DFT results

| Crystal | Space group | Method | Result |
|---|---|---|---|
| francium plutonium chloride (Fr3Pu2Cl8) | P-1 | r²SCAN+rVV10 shifted to the HSE06 gap | index of refraction at 32° to the a-axis for a wavelength of 589 nm 1.69; refractive index n for 589 nm light polarised nearly perpendicular to (010) 1.83; n (λ = 589 nm, E at 32° to c) 1.88 |
| K2PbGeBr6 | R3 | r²SCAN+rVV10 shifted to the HSE06 gap | refractive index at 589 nm (E ⊥ c) 2.36; refractive index n_c at 589 nm 2.32 |